* Al3CuPtIr (Pmm2): r2SCAN E_f -0.2 eV per atom
* Au2CuPbTe4 (I-42m): PET-MAD-S 1.6 (machine-learned potential) E_f -0.1 eV per atom
* LiC12, freestanding sheet: SevenNet-l3i5 (machine-learned potential) E_f -0.1 eV per atom
* Ba2Si3O8 (C2/m): MACE-MPA-0 (machine-learned potential) E_f -2.9 eV per atom; vs expt.: Ba2Si3O8 (P21/c): formation enthalpy -1002.5 kcal/mol, or -3.3439 eV/atom (298 K)
* IrNiZn6 (Pmm2): MACE-MPA-0 (machine-learned potential) E_f -0.2 eV per atom
* C4H15B11Br6Pb (P-1): PBEsol+D3(BJ) (remark: doubtful: it includes the strain energy of another functional's geometry) E_f -0.3 eV per atom
* Al5Ni2RhRu2 (R-3m): r2SCAN E_f -0.8 eV per atom
* ordered CdS0.125Se0.25Te0.625 (Pmm2): PET-OMAD-S+D3(BJ) (machine-learned potential) E_f -0.4 eV per atom
* HfAgZn2 (Fm-3m): r2SCAN E_f -0.1 eV per atom
* Cu5Pd (P-62m): RPA@r2SCAN E_f -0.1 eV per atom
* NaAlSiSe4 (I-4): SevenNet-l3i5 (machine-learned potential) E_f -0.8 eV per atom
* ordered SnHgSe0.5Te1.5 (R-3m): PET-MAD-S 1.6 (machine-learned potential) E_f -0.2 eV per atom
* ordered Sn0.5Si0.5SSe (C2/m): LDA (remark: doubtful: it includes the strain energy of another functional's geometry) E_f -0.5 eV per atom
* WTe2F (R-3m): PBEsol E_f -0.3 eV per atom
* Ni12Hf2Si7 (P-3): r2SCAN+rVV10 E_f -0.6 eV per atom
* Mg2SnCa2Se5 (I4mm): HSE06 (remark: doubtful: it includes the strain energy of another functional's geometry) E_f -1.5 eV per atom
* Sn4CuPt3Sr2 (P-4m2): LDA (remark: doubtful: it includes the strain energy of another functional's geometry) E_f -0.7 eV per atom
* Ag2Co4MoTi (P-4m2): LDA E_f 0.1 eV per atom
* Ti2N2Te (P-3m1): TM E_f -1.2 eV per atom
* UPS (P4/nmm): HSE06 (remark: doubtful) E_f -1.6 eV per atom
* Al5AgMn4 (P4/mmm): PET-OMat-S (machine-learned potential) E_f -0.3 eV per atom
* LaCsSeTe (R3m): r2SCAN E_f -1.9 eV per atom
* Ga2Fe5Si (I4/mmm): PBEsol E_f -0.3 eV per atom
* Mo2WNbSe8 (Imm2): TM (remark: doubtful: it includes the strain energy of another functional's geometry) E_f -0.7 eV per atom